DFT results

r²SCAN+rVV10 run on a-Hf₀.₉₄Ti₀.₀₆O₂ (remark: a learned potential made the glass) finished: minimum thermal conductivity at 300 K (Cahill-Pohl model) = 0.89 W/(m K), Cahill–Pohl κ_min(T → ∞) = 0.99 W/(m K), longitudinal acoustic velocity = 4.72 km/s, transverse acoustic velocity = 2.38 km/s
r²SCAN+rVV10 run on a-In₁₇Si₂₂Te₆₁ (remark: a learned potential made the glass; its conductivities tend to be high) finished: minimum thermal conductivity at 300 K (Cahill-Pohl model) = 0.25 W/(m K), Cahill–Pohl κ_min(T → ∞) = 0.25 W/(m K), longitudinal acoustic velocity = 2.35 km/s, transverse acoustic velocity = 1.29 km/s
r²SCAN+rVV10 run on a-Bi₀.₃₉Ta₀.₃₃Hf₀.₂₈O₁.₉₇ (remark: a learned potential made the glass) finished: minimum thermal conductivity at 300 K (Cahill-Pohl model) = 0.68 W/(m K), Cahill–Pohl κ_min(T → ∞) = 0.72 W/(m K), longitudinal acoustic velocity = 3.70 km/s, transverse acoustic velocity = 1.97 km/s
r²SCAN+rVV10 run on a-Si₀.₆₆Ti₀.₂₅Sr₀.₀₉O₁.₉₁ (remark: a learned potential made the glass) finished: minimum thermal conductivity at 300 K (Cahill-Pohl model) = 0.98 W/(m K), Cahill–Pohl κ_min(T → ∞) = 1.1 W/(m K), longitudinal acoustic velocity = 5.33 km/s, transverse acoustic velocity = 3.14 km/s
r²SCAN+rVV10 run on a-B₀.₅₈Si₀.₃₆C₀.₀₆ (mass density 2.074 g cm⁻³) (remark: a learned potential made the glass) finished: minimum thermal conductivity at 300 K (Cahill-Pohl model) = 1.4 W/(m K), Cahill–Pohl κ_min(T → ∞) = 1.9 W/(m K), longitudinal acoustic velocity = 8.74 km/s, transverse acoustic velocity = 5.36 km/s
r²SCAN+rVV10 run on a-In₀.₆₅Zn₀.₁₈Ga₀.₁₁Si₀.₀₆O₁.₄₄ (remark: a learned potential made the glass) finished: minimum thermal conductivity at 300 K (Cahill-Pohl model) = 0.92 W/(m K), Cahill–Pohl κ_min(T → ∞) = 1.0 W/(m K), longitudinal acoustic velocity = 5.07 km/s, transverse acoustic velocity = 2.49 km/s
r²SCAN+rVV10 run on a-C₀.₅Si₀.₃₃N₀.₁₇ (mass density 2.460 g cm⁻³) (remark: a learned potential made the glass) finished: minimum thermal conductivity at 300 K (Cahill-Pohl model) = 1.5 W/(m K), Cahill–Pohl κ_min(T → ∞) = 2.2 W/(m K), longitudinal acoustic velocity = 9.71 km/s, transverse acoustic velocity = 5.60 km/s
r²SCAN+rVV10 run on a-Hf₀.₇₆Zr₀.₁₇Y₀.₀₇OxNy (N/(N+O) = 0.47) (remark: a learned potential made the glass) finished: minimum thermal conductivity at 300 K (Cahill-Pohl model) = 0.92 W/(m K), Cahill–Pohl κ_min(T → ∞) = 1.0 W/(m K), longitudinal acoustic velocity = 5.03 km/s, transverse acoustic velocity = 2.61 km/s
r²SCAN+rVV10 run on a-Ga₁₃Se₈₇ (remark: a learned potential made the glass; its conductivities tend to be high) finished: minimum thermal conductivity at 300 K (Cahill-Pohl model) = 0.27 W/(m K), Cahill–Pohl κ_min(T → ∞) = 0.27 W/(m K), longitudinal acoustic velocity = 2.20 km/s, transverse acoustic velocity = 1.20 km/s
r²SCAN+rVV10 run on a-In₀.₈Si₀.₂O₁.₆ (remark: a learned potential made the glass) finished: minimum thermal conductivity at 300 K (Cahill-Pohl model) = 0.88 W/(m K), Cahill–Pohl κ_min(T → ∞) = 0.97 W/(m K), longitudinal acoustic velocity = 4.92 km/s, transverse acoustic velocity = 2.42 km/s
r²SCAN+rVV10 run on a-Hf₀.₅₆La₀.₄₄O₁.₇₈ (remark: a learned potential made the glass) finished: minimum thermal conductivity at 300 K (Cahill-Pohl model) = 0.77 W/(m K), Cahill–Pohl κ_min(T → ∞) = 0.83 W/(m K), longitudinal acoustic velocity = 4.32 km/s, transverse acoustic velocity = 2.24 km/s
r²SCAN+rVV10 run on a-Si₀.₈₉N₀.₁₁ (mass density 2.512 g cm⁻³) (remark: a learned potential made the glass) finished: minimum thermal conductivity at 300 K (Cahill-Pohl model) = 1.1 W/(m K), Cahill–Pohl κ_min(T → ∞) = 1.4 W/(m K), longitudinal acoustic velocity = 7.99 km/s, transverse acoustic velocity = 4.47 km/s
r²SCAN+rVV10 run on a-Ge₂₅Sb₂₀Si₇Te₄₈ (remark: a learned potential made the glass; its conductivities tend to be high) finished: minimum thermal conductivity at 300 K (Cahill-Pohl model) = 0.27 W/(m K), Cahill–Pohl κ_min(T → ∞) = 0.28 W/(m K), longitudinal acoustic velocity = 2.42 km/s, transverse acoustic velocity = 1.32 km/s
r²SCAN+rVV10 run on a-Ti₀.₅₉La₀.₄₁O₁.₇₉₅ (remark: a learned potential made the glass) finished: minimum thermal conductivity at 300 K (Cahill-Pohl model) = 0.94 W/(m K), Cahill–Pohl κ_min(T → ∞) = 1.1 W/(m K), longitudinal acoustic velocity = 5.39 km/s, transverse acoustic velocity = 2.69 km/s
r²SCAN+rVV10 run on amorphous Si69Mg31 oxynitride with 50% N (remark: a learned potential made the glass) finished: minimum thermal conductivity at 300 K (Cahill-Pohl model) = 1.4 W/(m K), Cahill–Pohl κ_min(T → ∞) = 1.9 W/(m K), longitudinal acoustic velocity = 8.08 km/s, transverse acoustic velocity = 4.66 km/s
r²SCAN+rVV10 run on a-Ti₀.₄₅Hf₀.₃₁W₀.₁₅Ta₀.₀₉O₂.₁₉₅ (remark: a learned potential made the glass) finished: minimum thermal conductivity at 300 K (Cahill-Pohl model) = 0.91 W/(m K), Cahill–Pohl κ_min(T → ∞) = 1.0 W/(m K), longitudinal acoustic velocity = 4.65 km/s, transverse acoustic velocity = 2.53 km/s
r²SCAN+rVV10 run on a-Sn₀.₄₂Ga₀.₂₉In₀.₁₅Zn₀.₁₄O₁.₆₄ (remark: a learned potential made the glass) finished: minimum thermal conductivity at 300 K (Cahill-Pohl model) = 1.0 W/(m K), Cahill–Pohl κ_min(T → ∞) = 1.1 W/(m K), longitudinal acoustic velocity = 5.41 km/s, transverse acoustic velocity = 2.78 km/s
r²SCAN+rVV10 run on a-Ti₀.₆₁Ta₀.₂₈Nb₀.₀₆Ba₀.₀₅O₂.₁₂ (remark: a learned potential made the glass) finished: minimum thermal conductivity at 300 K (Cahill-Pohl model) = 0.96 W/(m K), Cahill–Pohl κ_min(T → ∞) = 1.1 W/(m K), longitudinal acoustic velocity = 5.02 km/s, transverse acoustic velocity = 2.72 km/s
r²SCAN+rVV10 run on amorphous Si89Al11 oxynitride with 39% N (remark: a learned potential made the glass) finished: minimum thermal conductivity at 300 K (Cahill-Pohl model) = 1.4 W/(m K), Cahill–Pohl κ_min(T → ∞) = 1.8 W/(m K), longitudinal acoustic velocity = 8.02 km/s, transverse acoustic velocity = 4.64 km/s
r²SCAN+rVV10 run on a-La₀.₄₆Hf₀.₃₇Zr₀.₁₇O₁.₇₇ (remark: a learned potential made the glass) finished: minimum thermal conductivity at 300 K (Cahill-Pohl model) = 0.83 W/(m K), Cahill–Pohl κ_min(T → ∞) = 0.92 W/(m K), longitudinal acoustic velocity = 4.81 km/s, transverse acoustic velocity = 2.46 km/s
r²SCAN+rVV10 run on a-Si₀.₅₁Ca₀.₃₁P₀.₁₈O₁.₇₈ (remark: a learned potential made the glass) finished: minimum thermal conductivity at 300 K (Cahill-Pohl model) = 0.95 W/(m K), Cahill–Pohl κ_min(T → ∞) = 1.1 W/(m K), longitudinal acoustic velocity = 5.21 km/s, transverse acoustic velocity = 2.97 km/s
r²SCAN+rVV10 run on a-In₀.₉₄Zn₀.₀₆O₁.₄₇ (remark: a learned potential made the glass) finished: minimum thermal conductivity at 300 K (Cahill-Pohl model) = 0.87 W/(m K), Cahill–Pohl κ_min(T → ∞) = 0.97 W/(m K), longitudinal acoustic velocity = 4.92 km/s, transverse acoustic velocity = 2.45 km/s
r²SCAN+rVV10 run on a-B₀.₆₃H₀.₃N₀.₀₇ (mass density 1.746 g cm⁻³) (remark: a learned potential made the glass) finished: minimum thermal conductivity at 300 K (Cahill-Pohl model) = 1.8 W/(m K), Cahill–Pohl κ_min(T → ∞) = 2.9 W/(m K), longitudinal acoustic velocity = 9.35 km/s, transverse acoustic velocity = 5.55 km/s
r²SCAN+rVV10 run on amorphous Ge36Se64 (remark: a learned potential made the glass; its conductivities tend to be high) finished: minimum thermal conductivity at 300 K (Cahill-Pohl model) = 0.27 W/(m K), Cahill–Pohl κ_min(T → ∞) = 0.28 W/(m K), longitudinal acoustic velocity = 2.32 km/s, transverse acoustic velocity = 1.27 km/s
r²SCAN+rVV10 run on amorphous B58Si42 at 2.279 g/cm³ (remark: a learned potential made the glass) finished: minimum thermal conductivity at 300 K (Cahill-Pohl model) = 1.4 W/(m K), Cahill–Pohl κ_min(T → ∞) = 2.0 W/(m K), longitudinal acoustic velocity = 8.98 km/s, transverse acoustic velocity = 5.45 km/s
r²SCAN+rVV10 run on a-Si₀.₃₆La₀.₁₄Te₀.₅O₁.₉₃ (remark: a learned potential made the glass) finished: minimum thermal conductivity at 300 K (Cahill-Pohl model) = 0.68 W/(m K), Cahill–Pohl κ_min(T → ∞) = 0.72 W/(m K), longitudinal acoustic velocity = 3.66 km/s, transverse acoustic velocity = 2.12 km/s
r²SCAN+rVV10 run on a-Zr₀.₆Bi₀.₄O₁.₈ (remark: a learned potential made the glass) finished: minimum thermal conductivity at 300 K (Cahill-Pohl model) = 0.75 W/(m K), Cahill–Pohl κ_min(T → ∞) = 0.81 W/(m K), longitudinal acoustic velocity = 4.17 km/s, transverse acoustic velocity = 2.22 km/s
r²SCAN+rVV10 run on a-Al₀.₇₅Mg₀.₂₅OxNy (N/(N+O) = 0.1) (remark: a learned potential made the glass) finished: minimum thermal conductivity at 300 K (Cahill-Pohl model) = 1.4 W/(m K), Cahill–Pohl κ_min(T → ∞) = 1.9 W/(m K), longitudinal acoustic velocity = 7.88 km/s, transverse acoustic velocity = 4.36 km/s
r²SCAN+rVV10 run on amorphous Hf62Si38 oxynitride with 50% N (remark: a learned potential made the glass) finished: minimum thermal conductivity at 300 K (Cahill-Pohl model) = 0.97 W/(m K), Cahill–Pohl κ_min(T → ∞) = 1.1 W/(m K), longitudinal acoustic velocity = 5.17 km/s, transverse acoustic velocity = 2.74 km/s
r²SCAN+rVV10 run on amorphous Zn48In39Sn13 oxide (remark: a learned potential made the glass) finished: minimum thermal conductivity at 300 K (Cahill-Pohl model) = 0.93 W/(m K), Cahill–Pohl κ_min(T → ∞) = 1.0 W/(m K), longitudinal acoustic velocity = 5.13 km/s, transverse acoustic velocity = 2.52 km/s
r²SCAN+rVV10 run on a-Hf₀.₅₈Si₀.₂₄La₀.₁₈O₁.₉₁ (remark: a learned potential made the glass) finished: minimum thermal conductivity at 300 K (Cahill-Pohl model) = 0.87 W/(m K), Cahill–Pohl κ_min(T → ∞) = 0.95 W/(m K), longitudinal acoustic velocity = 4.64 km/s, transverse acoustic velocity = 2.46 km/s
r²SCAN+rVV10 run on a-C₀.₇₄H₀.₂₆ (mass density 2.630 g cm⁻³) (remark: a learned potential made the glass; the glass is under strong stress) finished: minimum thermal conductivity at 300 K (Cahill-Pohl model) = 2.0 W/(m K), Cahill–Pohl κ_min(T → ∞) = 5.4 W/(m K), longitudinal acoustic velocity = 14.1 km/s, transverse acoustic velocity = 8.42 km/s